Computed values

- monoclinic Hg3BiI3 (Pm, No. 6): DFT-PBEsol reflectance R at λ = 589 nm 34.87 %, 589 nm refractive index 3.189, optical constant k at λ = 589 nm 1.427, 193 nm refractive index 1.488, optical constant k at λ = 193 nm 1.724
- cubic Cr7Ge (Pm-3, No. 200): r2SCAN+rVV10 reflectance R at λ = 589 nm 66.40 %, 589 nm refractive index 4.261, optical constant k at λ = 589 nm 4.801, 193 nm refractive index 1.222, optical constant k at λ = 193 nm 2.559
- tetragonal Pd3Al (I4/mmm, No. 139): DFT-r2SCAN reflectance R at λ = 589 nm 61.28 %, 589 nm refractive index 2.829, optical constant k at λ = 589 nm 3.816, optical constant k at λ = 193 nm 1.461
- Sr2RuAlS6 (Fm-3m): DFT-r2SCAN reflectance R at λ = 589 nm 26.38 %, 589 nm refractive index 2.583, optical constant k at λ = 589 nm 1.093, 193 nm refractive index 1.920, optical constant k at λ = 193 nm 1.528
- Cd2WNbN4 (P-6m2), at 5 GPa: DFT-r2SCAN reflectance R at λ = 589 nm 33.75 %, 589 nm refractive index 3.487, optical constant k at λ = 589 nm 0.958, 193 nm refractive index 2.826, optical constant k at λ = 193 nm 2.325
- Ti4TaAl5 (P4/mmm): SCAN reflectance R at λ = 589 nm 51.19 %, 589 nm refractive index 2.952, optical constant k at λ = 589 nm 2.928, 193 nm refractive index 2.000, optical constant k at λ = 193 nm 2.803
- tetragonal CdAs2 (I4122, No. 98), +2% isotropic strain within the (110) plane: DFT (LDA) reflectance R at λ = 589 nm 51.15 %, 589 nm refractive index 4.839, optical constant k at λ = 589 nm 2.351, 193 nm refractive index 1.065, optical constant k at λ = 193 nm 2.198
- hexagonal CaLaPt2Ni6B2 (P6/mmm, No. 191): DFT-PBEsol reflectance R at λ = 589 nm 57.04 %, 589 nm refractive index 3.350, optical constant k at λ = 589 nm 3.502, 193 nm refractive index 1.373, optical constant k at λ = 193 nm 1.777
- monoclinic CuPtCo2O4 (P2/m, No. 10): DFT-PBEsol reflectance R at λ = 589 nm 47.73 %, 589 nm refractive index 3.222, 193 nm refractive index 1.607
- Na5InF8 (R-3m), started as C2/m: DFT-HSE06 reflectance R at λ = 589 nm 1.553 %, 589 nm refractive index 1.285, optical constant k at λ = 589 nm 0.000, 193 nm refractive index 1.369, optical constant k at λ = 193 nm 0.000
- tetragonal Pd5PbAs (P4/mmm, No. 123): OFR2 reflectance R at λ = 589 nm 62.54 %, 589 nm refractive index 2.686, optical constant k at λ = 589 nm 3.885, 193 nm refractive index 1.547, optical constant k at λ = 193 nm 1.828
- tetragonal Pb2FeTaO6 (P4/mmm, No. 123), -1.2% isotropic strain within the (110) plane: OFR2 (remark: not the ground state) reflectance R at λ = 589 nm 24.11 %, 589 nm refractive index 2.914, optical constant k at λ = 589 nm 0.196, 193 nm refractive index 1.979, optical constant k at λ = 193 nm 1.893
- Mg2Y3 (P4/mmm), at 3 GPa: DFT-PBEsol reflectance R at λ = 589 nm 56.57 %, 589 nm refractive index 2.896, optical constant k at λ = 589 nm 3.390, optical constant k at λ = 193 nm 1.799
- tetragonal Pd5ZnBi (P4/mmm, No. 123): DFT-r2SCAN reflectance R at λ = 589 nm 65.17 %, 589 nm refractive index 2.592, optical constant k at λ = 589 nm 4.107, 193 nm refractive index 1.172, optical constant k at λ = 193 nm 1.620
- orthorhombic Fe4Co3MnB4 (Amm2, No. 38): DFT-PBEsol reflectance R at λ = 589 nm 56.01 %, 589 nm refractive index 3.321, optical constant k at λ = 589 nm 3.395, 193 nm refractive index 1.515, optical constant k at λ = 193 nm 2.053
- orthorhombic Pd3Au3In2 (Pmmm, No. 47), uniaxially strained by -1% along [001]: TASK reflectance R at λ = 589 nm 60.79 %, 589 nm refractive index 2.429, optical constant k at λ = 589 nm 3.609, 193 nm refractive index 1.442, optical constant k at λ = 193 nm 1.729